compound; symmetry; case; functional; remark; result
Ga3B5N6Sb2; Pm; -; rev-vdW-DF2; -; V/N 13.4 A^3/atom
Sc3InS6; Cmc21; -; DFT (r2SCAN); -; "density 3.547 g/cm3; average nearest-neighbor distance 2.507 Å; unit cell dimension a 10.20 Å; lattice parameter b 12.82 Å; unit-cell parameter c 6.330 Å; average nearest-neighbor distance at the 7-coordinate Sc site 2.690 Å"
rhombohedral AgCu₂Sn₄; R3̄m; -; PET-OMat-S (machine-learned potential); -; V/N 22.1 A^3/atom
monoclinic ordered Zn₀.₃₇₅Hg₀.₆₂₅Se₀.₅Te₀.₅; Cm; -; DFT-PBEsol; -; calculated band gap 0.00 eV
orthorhombic Zn₃SSeTe; Imm2; -; vdW-DF; -; hole conductivity effective mass (directional harmonic mean) 0.274 m_0
monoclinic Sr₅N₂Se₂; C2/m; at a pressure of 4 GPa; DFT-PBEsol; -; calculated minimum direct energy gap 1.066 eV
AgCu3Zn4; P4/mmm; -1.5% uniaxial strain along [001]; DFT (LDA); -; V/N 12.5 A^3/atom
orthorhombic Y₅ScAl₂O₂; Amm2; -; HISS; -; calculated band gap 0.00 eV
tetragonal Ag₂CdGeS₄; I4̄2m; -; DFT (r2SCAN); -; bulk modulus 62 GPa
Ti6CoPd; I4/mmm; -; SevenNet-l3i5 (machine-learned potential); doubtful: it relaxed to a cell whose proportions differ from the given one's by over 8%; lowest Γ-point phonon frequency excluding acoustic modes (imaginary reported as negative) 61.18 cm^-1
orthorhombic ordered Mg₀.₅Cd₀.₅Se; Amm2; keeping the MgCdTe₂ lattice; DSH; -; calculated band gap 2.47 eV
trigonal RbLiPtF₆; P312; -; SevenNet-0 (machine-learned potential); -; "elastic modulus C44 11.74 GPa; ν_VRH 0.317; longitudinal wave speed cL in a polycrystal 3.050 km/s; polycrystalline transverse sound velocity 1.578 km/s; θD from elastic constants 204.3 K"